Relaxed structures from a DFT study of In on B's site at the B core of the 30° Shockley partial in BAs (F-43m)

They can include metastable forms and reference structures, such as a clean host or a free molecule. Learned potentials proposed many of the starting structures, and made any amorphous part.

The defect in the dipole's cell (As288B287In, charge -2), relaxed in r2SCAN:
576
Lattice="18.0959 -16.6167 0.8433 17.1672 16.6167 -0.6945 0 0 13.5337" pbc="T T T"
As 10.556 7.942 -0.264
B 12.534 8.621 -0.162
B 24.258 8.659 -0.211
B 14.577 3.102 -0.055
As 14.528 5.173 -0.112
As 20.397 5.183 -0.09
B 16.483 5.865 -0.091
B 22.334 5.885 -0.135
As 16.468 7.937 -0.104
As 22.32 7.949 -0.146
B 18.422 8.628 -0.1
As 12.554 10.699 -0.139
As 18.434 10.7 -0.078
B 14.529 11.39 -0.081
B 20.385 11.393 -0.098
As 18.506 2.414 -0.017
B 20.44 3.113 -0.042
As 14.588 13.464 -0.011
As 20.423 13.466 -0.046
B 16.559 14.165 0.012
As 10.867 -0.377 0.15
As 16.665 -0.352 0.091
B 12.779 0.327 0.08
B 18.59 0.342 0.07
B 10.934 -2.456 0.248
B 22.633 -2.419 0.235
As 24.701 -5.87 0.384
B 9.051 -5.262 0.392
As 9.035 -3.221 0.386
As 26.672 -3.043 0.434
As 7.093 -5.911 0.497
B 26.677 -5.148 0.481
B 5.202 -2.459 0.604
As 5.294 -0.365 0.733
B 28.703 -2.386 0.767
B 3.378 0.342 0.803
As 34.798 -0.357 0.983
B 32.903 0.354 1.037
As 3.561 2.424 0.999
As 28.857 -0.299 1.132
B 5.571 3.09 1.078
As 5.603 5.174 1.154
B 29.117 3.187 1.294
As 29.14 5.238 1.323
B 7.586 5.845 1.319
B 9.568 8.652 1.394
As 9.646 2.349 1.5
As 27.175 2.542 1.495
As 11.565 5.162 1.498
As 23.313 5.21 1.55
B 25.234 5.961 1.466
As 13.521 7.934 1.543
As 25.23 7.998 1.463
B 11.604 3.084 1.567
B 23.344 3.139 1.595
As 17.469 5.175 1.611
B 13.53 5.859 1.561
B 19.414 5.87 1.601
As 19.398 7.938 1.588
B 15.486 8.625 1.585
B 21.343 8.633 1.558
As 15.503 10.7 1.609
As 21.349 10.696 1.576
B 17.466 11.393 1.625
As 8.046 -0.539 1.72
As 15.573 2.41 1.663
As 21.42 2.425 1.656
B 17.515 3.105 1.661
As 17.516 13.467 1.686
B 19.473 14.166 1.675
B 17.759 -13.471 1.844
As 13.746 -0.358 1.8
As 19.57 -0.35 1.778
As 25.378 -0.297 1.778
B 9.866 0.3 1.816
B 15.673 0.339 1.767
B 21.486 0.349 1.756
As 15.806 -14.171 1.854
As 17.803 -11.401 1.906
B 19.764 -10.713 1.924
B 15.865 -7.943 1.946
As 15.846 -5.876 1.936
B 17.791 -5.187 1.925
As 11.903 -3.13 1.946
As 17.742 -3.116 1.878
B 13.832 -2.43 1.884
B 19.683 -2.423 1.877
B 13.916 -10.694 1.956
As 13.919 -8.632 1.977
As 19.779 -8.639 1.95
B 21.743 -7.954 1.994
As 21.732 -5.876 1.977
B 11.944 -5.197 1.987
B 23.695 -5.18 2.04
As 23.656 -3.099 1.973
B 25.61 -2.364 2.032
As 25.696 -8.672 2.141
B 10.021 -7.959 2.076
As 10.011 -5.909 2.079
B 8.072 -2.524 2.092
As 27.677 -5.866 2.213
B 6.122 -5.23 2.216
B 27.156 0.579 2.16
As 6.143 -3.177 2.254
B 29.666 -5.202 2.376
As 29.708 -3.119 2.446
B 31.716 -2.444 2.523
As 2.417 -0.357 2.491
B 0.501 0.346 2.541
B 6.351 0.308 2.456
As 31.915 -0.356 2.688
B 30.033 0.345 2.753
As 6.561 2.373 2.775
As 30.085 2.451 2.92
B 28.166 5.935 3.035
B 8.579 3.024 3.093
B 26.204 3.302 3.144
As 8.58 5.129 3.057
As 26.201 5.31 3.136
As 10.556 7.943 3.12
B 10.555 5.847 3.153
B 22.333 5.888 3.25
As 22.319 7.952 3.239
B 12.53 8.63 3.217
B 24.259 8.66 3.178
As 12.548 10.715 3.237
As 12.619 2.395 3.307
As 24.32 2.465 3.285
B 14.57 3.098 3.331
B 20.437 3.115 3.341
As 14.525 5.169 3.272
As 20.396 5.184 3.294
B 16.48 5.863 3.294
As 16.468 7.935 3.28
B 18.422 8.628 3.284
As 18.436 10.7 3.306
B 14.526 11.395 3.3
B 20.388 11.394 3.287
As 20.43 13.466 3.339
B 24.351 0.369 3.409
As 18.504 2.415 3.367
As 14.576 13.47 3.367
B 16.552 14.166 3.392
As 18.718 -14.179 3.518
B 20.693 -13.482 3.543
As 10.815 -0.376 3.535
As 16.659 -0.351 3.473
As 22.462 -0.336 3.467
B 12.745 0.324 3.479
B 18.585 0.342 3.454
B 14.854 -13.464 3.569
As 14.883 -11.395 3.625
As 20.741 -11.41 3.613
B 16.833 -10.706 3.607
As 16.842 -8.636 3.632
B 18.796 -7.948 3.637
As 18.78 -5.877 3.625
B 14.863 -5.186 3.626
B 20.734 -5.187 3.648
As 14.815 -3.118 3.581
As 20.686 -3.115 3.592
B 10.918 -2.447 3.638
B 16.75 -2.424 3.555
B 22.632 -2.408 3.616
B 22.718 -10.731 3.677
As 10.999 -8.634 3.745
As 22.735 -8.647 3.7
B 12.942 -7.941 3.679
As 12.923 -5.879 3.67
B 24.709 -7.958 3.798
As 24.711 -5.861 3.765
B 9.037 -5.224 3.792
As 9.006 -3.167 3.785
As 26.7 -3.035 3.803
As 7.091 -5.906 3.886
B 26.688 -5.143 3.855
B 5.208 -2.457 3.991
B 27.229 0.573 3.993
B 28.738 -2.395 4.13
As 5.33 -0.371 4.118
B 3.414 0.34 4.183
As 34.776 -0.356 4.366
As 28.995 -0.319 4.39
B 32.855 0.348 4.411
As 3.567 2.424 4.379
B 5.567 3.102 4.456
As 5.602 5.18 4.536
B 29.137 3.195 4.637
As 27.211 2.527 4.715
As 29.146 5.241 4.69
B 7.586 5.848 4.702
B 9.567 8.656 4.776
As 9.624 2.344 4.88
As 11.56 5.157 4.882
As 23.312 5.209 4.934
B 13.526 5.857 4.942
B 25.24 5.943 4.851
As 13.519 7.933 4.922
As 25.233 7.988 4.852
B 21.34 8.631 4.943
As 25.517 -0.277 5.02
As 15.571 2.409 5.046
As 21.42 2.426 5.039
B 11.591 3.077 4.951
B 17.514 3.105 5.046
B 23.342 3.141 4.975
As 17.468 5.175 4.996
B 19.413 5.87 4.985
As 19.396 7.937 4.972
B 15.484 8.624 4.966
As 15.502 10.699 4.988
As 21.346 10.694 4.963
B 17.465 11.392 5.006
B 15.671 0.338 5.149
B 21.486 0.351 5.133
As 17.515 13.465 5.064
B 19.473 14.165 5.054
As 15.798 -14.175 5.236
B 17.757 -13.475 5.227
As 13.745 -0.359 5.179
As 19.57 -0.349 5.16
B 9.791 0.295 5.201
As 17.801 -11.403 5.288
B 13.919 -10.692 5.333
B 19.765 -10.713 5.306
As 19.781 -8.638 5.332
B 15.866 -7.942 5.327
As 15.847 -5.876 5.317
B 17.792 -5.186 5.307
As 11.9 -3.13 5.326
As 17.742 -3.116 5.258
As 23.675 -3.082 5.347
B 13.83 -2.43 5.267
B 19.683 -2.422 5.257
As 13.92 -8.631 5.356
B 21.747 -7.95 5.375
As 21.739 -5.87 5.358
B 11.942 -5.198 5.37
B 23.705 -5.168 5.419
B 25.643 -2.345 5.389
As 25.697 -8.669 5.524
B 10.021 -7.963 5.456
As 10.009 -5.911 5.459
B 8.053 -2.521 5.525
As 27.677 -5.86 5.596
B 6.116 -5.23 5.603
As 6.132 -3.181 5.646
B 29.663 -5.197 5.761
As 29.703 -3.114 5.834
B 6.269 0.325 5.838
B 31.704 -2.439 5.909
As 8.079 -0.532 5.921
As 2.425 -0.357 5.859
B 0.516 0.347 5.905
As 31.846 -0.346 6.079
B 29.912 0.373 6.143
As 6.537 2.382 6.158
As 30.047 2.459 6.3
As 8.575 5.126 6.443
B 28.174 5.912 6.409
B 8.569 3.019 6.478
B 26.251 3.163 6.486
As 26.229 5.23 6.494
B 10.551 5.845 6.536
As 10.554 7.942 6.502
As 24.338 2.45 6.65
B 22.333 5.884 6.632
As 22.318 7.948 6.622
B 12.531 8.624 6.596
B 24.255 8.662 6.555
As 12.552 10.704 6.614
B 24.45 0.382 6.714
As 12.621 2.392 6.689
As 18.506 2.414 6.749
B 14.57 3.1 6.714
B 20.44 3.114 6.724
As 14.524 5.172 6.655
As 20.396 5.183 6.676
B 16.48 5.865 6.678
As 16.465 7.937 6.664
B 18.42 8.628 6.669
As 18.43 10.7 6.691
B 14.527 11.392 6.679
B 20.382 11.392 6.672
As 14.583 13.467 6.742
As 20.417 13.465 6.726
As 22.517 -0.336 6.807
B 18.586 0.341 6.832
B 16.555 14.167 6.767
As 18.721 -14.178 6.898
B 20.693 -13.481 6.923
B 16.753 -2.425 6.936
As 10.843 -0.376 6.924
As 16.663 -0.353 6.852
B 12.77 0.323 6.865
B 14.836 -13.47 6.95
As 14.876 -11.398 7.006
As 20.741 -11.408 6.995
B 16.83 -10.709 6.989
As 16.841 -8.637 7.013
B 18.797 -7.948 7.019
As 18.782 -5.876 7.006
B 14.864 -5.19 7.007
B 20.738 -5.185 7.028
As 14.818 -3.121 6.961
As 20.691 -3.111 6.969
B 10.922 -2.454 7.026
B 22.641 -2.407 6.988
B 22.717 -10.728 7.059
As 11.001 -8.652 7.121
As 22.735 -8.645 7.083
B 12.942 -7.95 7.059
As 12.924 -5.886 7.05
As 24.71 -5.858 7.148
B 24.708 -7.956 7.18
B 9.046 -5.259 7.183
B 26.684 -5.137 7.239
As 9.021 -3.218 7.176
As 26.691 -3.025 7.189
As 7.089 -5.911 7.268
B 5.195 -2.46 7.377
B 28.718 -2.393 7.525
As 5.271 -0.364 7.505
B 3.369 0.344 7.585
As 34.797 -0.355 7.717
B 32.901 0.355 7.748
As 28.914 -0.312 7.826
As 3.554 2.429 7.768
B 5.556 3.108 7.842
As 5.597 5.184 7.922
B 29.122 3.183 8.042
As 29.142 5.234 8.081
B 7.583 5.848 8.085
As 27.18 2.547 8.191
B 25.244 5.938 8.2
As 25.236 7.978 8.211
B 9.565 8.656 8.159
As 9.628 2.343 8.267
B 11.596 3.074 8.334
As 11.559 5.157 8.264
As 23.32 5.199 8.31
B 13.526 5.858 8.327
As 13.517 7.936 8.307
B 21.341 8.626 8.326
As 21.342 10.688 8.346
As 25.375 -0.307 8.445
As 15.577 2.41 8.428
As 21.431 2.422 8.416
B 17.518 3.105 8.428
B 23.36 3.127 8.356
As 17.47 5.175 8.378
B 19.415 5.867 8.368
As 19.396 7.935 8.356
B 15.482 8.627 8.351
As 15.496 10.703 8.375
B 17.459 11.394 8.392
B 19.458 14.166 8.442
As 19.586 -0.35 8.528
B 15.688 0.338 8.532
B 21.51 0.349 8.492
B 27.188 0.548 8.475
As 17.503 13.469 8.451
As 15.8 -14.171 8.611
B 17.756 -13.471 8.605
As 17.746 -3.116 8.639
B 13.841 -2.434 8.649
B 19.688 -2.423 8.637
As 13.769 -0.361 8.558
B 9.832 0.293 8.619
As 17.802 -11.401 8.669
B 13.917 -10.696 8.718
B 19.764 -10.713 8.687
As 13.92 -8.634 8.739
As 19.779 -8.639 8.714
B 15.866 -7.944 8.71
As 15.848 -5.877 8.699
As 21.734 -5.875 8.741
B 17.794 -5.187 8.688
As 11.913 -3.139 8.706
As 23.657 -3.096 8.73
B 10.03 -7.984 8.833
B 21.744 -7.953 8.758
As 10.024 -5.943 8.837
B 11.95 -5.208 8.751
B 23.697 -5.177 8.803
B 25.609 -2.362 8.778
As 25.694 -8.669 8.907
B 8.059 -2.574 8.912
As 27.676 -5.859 8.978
B 6.115 -5.245 8.987
As 6.122 -3.194 9.032
B 29.67 -5.216 9.134
As 29.723 -3.146 9.2
As 8.06 -0.564 9.21
B 6.246 0.325 9.215
B 31.724 -2.442 9.283
As 2.382 -0.356 9.256
B 0.469 0.349 9.301
As 31.962 -0.35 9.411
B 30.091 0.344 9.466
As 6.536 2.386 9.541
As 30.071 2.451 9.69
As 8.575 5.13 9.826
B 28.174 5.927 9.798
B 8.574 3.023 9.861
B 26.214 3.303 9.895
As 26.201 5.31 9.88
B 10.553 5.847 9.919
As 10.553 7.945 9.886
B 24.264 8.634 9.938
As 14.527 5.173 10.038
B 22.341 5.877 10.014
As 16.466 7.936 10.046
As 22.321 7.94 10.004
B 12.529 8.629 9.985
As 12.546 10.712 10.008
As 12.63 2.396 10.07
As 18.512 2.413 10.131
As 24.333 2.454 10.056
B 14.578 3.102 10.096
B 20.447 3.109 10.106
As 20.401 5.179 10.059
B 16.482 5.865 10.06
B 18.42 8.628 10.051
As 18.429 10.699 10.073
B 14.522 11.398 10.07
B 20.38 11.39 10.054
As 14.57 13.476 10.14
As 20.411 13.462 10.107
As 16.678 -0.352 10.236
As 22.463 -0.343 10.214
B 12.801 0.327 10.236
B 18.607 0.341 10.215
B 24.359 0.347 10.158
B 16.544 14.168 10.163
As 18.706 -14.177 10.285
B 14.845 -13.464 10.335
B 20.682 -13.479 10.311
As 14.825 -3.12 10.345
B 16.76 -2.424 10.319
As 10.899 -0.381 10.305
As 14.883 -11.392 10.391
As 20.734 -11.408 10.38
B 16.833 -10.707 10.372
B 22.712 -10.73 10.446
As 16.842 -8.636 10.397
B 12.948 -7.945 10.444
B 18.795 -7.95 10.402
As 12.93 -5.884 10.435
As 18.779 -5.878 10.39
B 14.87 -5.188 10.391
B 20.732 -5.193 10.413
As 20.684 -3.119 10.355
B 10.939 -2.468 10.404
B 22.63 -2.42 10.379
As 11.006 -8.646 10.508
As 22.73 -8.648 10.468
As 24.705 -5.864 10.533
As 9.046 -3.271 10.545
B 24.705 -7.96 10.564
As 7.095 -5.931 10.648
B 9.058 -5.298 10.551
B 26.682 -5.138 10.623
As 26.689 -3.023 10.579
In 27.238 0.456 10.721
B 5.185 -2.462 10.756
B 28.797 -2.468 10.911
As 5.239 -0.361 10.881
B 3.348 0.35 10.963
As 34.761 -0.353 11.14
As 29.401 -0.512 11.186
B 32.843 0.35 11.188
As 3.551 2.431 11.152
B 5.56 3.101 11.231
As 5.597 5.18 11.307
B 29.158 3.247 11.43
As 29.173 5.277 11.464
B 7.583 5.847 11.47
B 9.564 8.654 11.544
As 9.648 2.353 11.648
As 27.201 2.762 11.592
As 11.565 5.163 11.646
B 25.246 5.927 11.622
As 25.238 7.973 11.62
B 11.609 3.084 11.715
B 23.351 3.132 11.748
As 23.317 5.2 11.703
B 13.53 5.86 11.709
B 19.417 5.868 11.749
As 13.52 7.936 11.691
As 19.398 7.936 11.737
B 15.485 8.626 11.733
B 21.343 8.628 11.707
As 21.346 10.691 11.726
As 15.579 2.41 11.811
As 21.426 2.422 11.808
B 17.52 3.105 11.81
As 17.471 5.175 11.761
As 15.5 10.701 11.757
B 17.462 11.393 11.775
As 17.509 13.466 11.835
B 19.463 14.165 11.825
As 13.772 -0.36 11.944
As 19.584 -0.35 11.931
B 15.692 0.338 11.914
B 21.507 0.349 11.907
As 15.788 -14.174 12.006
B 17.748 -13.475 11.996
As 17.747 -3.114 12.026
B 13.844 -2.434 12.031
B 19.688 -2.423 12.026
As 8.075 -0.568 11.961
As 25.275 -0.415 11.952
B 9.897 0.304 11.97
As 17.796 -11.405 12.056
B 13.937 -10.668 12.102
B 19.758 -10.718 12.074
As 13.931 -8.616 12.125
As 19.772 -8.646 12.1
B 21.734 -7.965 12.144
B 15.873 -7.934 12.095
As 15.852 -5.87 12.085
As 21.72 -5.894 12.126
B 11.951 -5.209 12.136
B 17.796 -5.183 12.074
As 11.918 -3.141 12.093
As 23.634 -3.145 12.122
B 10.03 -7.985 12.224
As 10.024 -5.943 12.227
B 23.675 -5.21 12.19
B 8.077 -2.577 12.24
B 25.574 -2.438 12.189
As 25.693 -8.671 12.291
As 27.672 -5.862 12.367
B 6.12 -5.24 12.363
As 6.132 -3.186 12.403
B 29.664 -5.221 12.548
As 29.714 -3.15 12.635
As 2.394 -0.357 12.64
B 6.313 0.307 12.57
B 31.708 -2.442 12.698
B 0.489 0.349 12.687
As 31.878 -0.344 12.912
As 6.559 2.372 12.92
B 29.949 0.378 12.992
As 30.048 2.469 13.082
B 8.585 3.019 13.246
As 8.58 5.127 13.208
B 28.175 5.923 13.191
B 26.225 3.211 13.344
As 26.216 5.264 13.313
B 10.556 5.846 13.302
As 24.328 2.45 13.44
As 12.628 2.398 13.454
As 22.487 -0.341 13.631
B 24.4 0.379 13.597
As 18.714 -14.177 13.669
B 14.837 -13.467 13.727
B 20.687 -13.48 13.697
As 14.82 -3.119 13.733
As 20.684 -3.117 13.744
B 16.755 -2.424 13.706
As 14.879 -11.393 13.779
As 20.737 -11.409 13.765
B 16.831 -10.708 13.76
B 22.714 -10.733 13.831
As 16.841 -8.636 13.783
B 12.945 -7.945 13.831
B 18.795 -7.949 13.788
As 12.926 -5.883 13.823
As 18.779 -5.877 13.776
B 14.866 -5.187 13.777
B 20.733 -5.191 13.799
As 22.73 -8.651 13.852
As 11.001 -8.644 13.901
B 24.704 -7.963 13.95
